DFT results

Calculations on cadmium telluride (100) (F-43m) covered by vanadium(100) (Im-3m) with r2SCAN+rVV10 (remark: this method failed a lab check: work of separation) yield a work of interfacial separation of 1.99 J/m².

Calculations on titanium disilicide (010) (Cmcm) covered by holmium(10-10) (P63/mmc) with r2SCAN+rVV10 yield a work of interfacial separation of 3.38 J/m², a minimum atom–atom distance between film and substrate of 2.66 Å and a ΔΦ (Ho relative to TiSi2) of -1.80 eV.